Simulation summary

Task: estimate the DFT-r2SCAN result for N diffusion along the coherent interface of Ir(111) with Ru(0001) (1:1 coincidence cell, rotation angle 0°, Ru strained by 0.5% and 0.5%) (remark: this method missed its lab check; an idealized interface).
Answer: substitutional N energy relative to the most stable N site there 1.12 eV and ΔE(N_i) relative to the most stable N state there 0.00 eV

Q: What does DFT-PBEsol give for N diffusion in bulk Cu (remark: the same calculation in r2SCAN missed its lab check)?
A: The substitutional N energy relative to the most stable N site there is 0.87 eV and the ΔE(N_i) relative to the most stable N state there is 0.00 eV.